{"compound": "Ti15SbS32", "space_group": "R-3m, #166", "method": "r2SCAN", "atomic volume [Å3/atom]": 20.0}
{"compound": "rock-salt PbSe", "system": "sulfur interstitial defect (S(i))", "method": "the study of a defect (r2SCAN+rVV10, against HSE06's band edges)", "defect formation energy (DFE) with E_F at the center of the band gap, under defect-favoring growth conditions [eV]": 1.55, "interstitial formation energy at mid-gap (elemental reference) [eV]": 1.55}
{"compound": "ScMg2Pt", "space_group": "Fm-3m, #225", "method": "r2SCAN", "bulk elastic modulus [GPa]": 92}
{"compound": "Sc2Pd", "space_group": "Fd-3m, #227", "method": "r2SCAN", "magnetic moment per atom [Bohr magnetons per atom]": 0.00}